With HSE, we obtain for a Zn substitutional on Si in Mn2 Ni3 Si1 (P6$_{3}$/mmc) (1 in 6) a ΔE$_{sub}$ of 1.6 eV.
Calculations on a (10$\bar{1}$0)-oriented slab of Fe3 Sn1 (about 9 Å thick, with Ge for the outermost Sn) with r²SCAN yield a net spin moment of 1.9 μ_B/atom.
Calculations on C substituting for N (site 3 of 3) in Ga2NAs (Pm) (1 in 6) with r²SCAN yield a ΔE$_{sub}$ of 1.2 eV.
Calculations on TaWSi4 (P4/mmm) with PET-OMat-S (machine-learned potential) yield a mean atomic volume of 14 A^3/atom.
Calculations on the (11-20) surface of FeCo3 (R-3m) (4.9 Å film) with GGA-PBEsol yield a net spin moment of 2.0 μ_B/atom.
Calculations on the (010) facet of Ag1 Bi1 Ni3 Sn2 (Cm) (6.3 Å film) with HISS yield a calculated VBM–CBM gap of 0.0 eV.
Calculations on the (100) facet of As3 B1 Ga2 (I$\bar{4}$m2) (5.6 Å film) with MS-PBEl (remark: doubtful) yield an E$_{vac}$ − E$_{F}$ of 4.9 eV.
With r²SCAN, we obtain for the (001) facet of Al1 Ge2 La1 (Cmcm) (7.1 Å film) (remark: doubtful) a DOS within ~0.2 eV of E$_{F}$ of 0.360 states/eV per atom.
Calculations on the (010) facet of C54 TiGe$_{2}$ (6.4 Å film) with r²SCAN yield an average nearest-neighbor distance ⟨d$_{NN}$⟩ of 2.598 Å, a z$_{max}$ − z$_{min}$ of the slab's atomic positions of 5.455 Å and a minimum atomic pair distance r$_{min}$ of 2.534 Å.
Calculations on the (100) facet of Pd1 V4 (Fmmm) (9.2 Å film) with r²SCAN yield a surface formation energy of 2.5 J m-2.
Calculations on Ca4Cu3NiSi8 (C2/m) with GGA-PBEsol yield a ΔE$_{f}$ of -0.4 eV per atom.
Calculations on the (110) facet of Na1 O3 (Imm2) (13.4 Å film) with DFT-LDA (remark: doubtful: the cells may differ in a second way, such as a distortion that only some of them made, so their differences needn't come from the stated change) yield a DOS within ~0.2 eV of E$_{F}$ of 0.287 states/eV per atom.
With r²SCAN, we obtain for an In substitutional on Al (4-fold site) in Al3 Cu1 Pt4 Sr2 (P$\bar{4}$m2) (1 in 12) a ΔE$_{sub}$ of 0.5 eV.
Calculations on the (100) facet of Rh5 Ti1 Zn2 (I4/mmm) (3.9 Å film) with DFT-LDA (remark: doubtful: it includes the strain energy of another functional's geometry) yield a surface formation energy of 2.8 J m-2.
Calculations on As1 Ga3 In1 N3 (Cm) with MACE-MPA-0 (machine-learned potential) yield a mean atomic volume of 15 A^3/atom.
Calculations on Co2 F6 Pb1 (P$\bar{3}$1m) with r²SCAN yield a calculated widest DOS gap near the Fermi level E$_{F}$ of 1.800 eV.
Calculations on Pt substituting for Ag in AgInTe2 (I-42d) (1 in 8) with r²SCAN yield a ΔE$_{sub}$ of 1.0 eV.
With r²SCAN, we obtain for B substituting for C (next to 6 Ti) in Ti3TaC2As2 (P3m1) (1 in 8) a DOS within ~0.4 eV of E$_{F}$ of 0.442 states/eV per atom.
Calculations on Al1 Co2 Sc1 (Pm$\bar{3}$m) with GGA-PBEsol yield an incompressibility of 158 GPa.
Calculations on an Au substitutional on Pd in Cu1 In4 Pd1 (I422) (25% Au) with r²SCAN+SOC yield a DOS within ~0.4 eV of E$_{F}$ of 0.365 states/eV per atom.
With r²SCAN+D3(BJ)-ATM, we obtain for a two-dimensional (2D) nanosheet of S8 Sn2 Ta1 Ti1 (P2/m) (3 layers) a DOS within ~0.2 eV of E$_{F}$ of 0.171 states/eV per atom.
Calculations on an Al substitutional on S in beta-GaS (P6$_{3}$/mmc) (1 in 16) with SevenNet-l3i5 (machine-learned potential) (remark: doubtful: it includes the strain energy of another functional's geometry) yield a ΔE$_{sub}$ of 3.0 eV.
With HSE, we obtain for an Al substitutional on Sn (site 2 of 3) in Ir5 Sn7 (I4mm) (1 in 21) a DOS within ~0.4 eV of E$_{F}$ of 0.310 states/eV per atom.
Calculations on Sn3PtS5Te3 (Cm) with rVV10 yield a DOS within ~0.4 eV of E$_{F}$ of 0.236 states/eV per atom.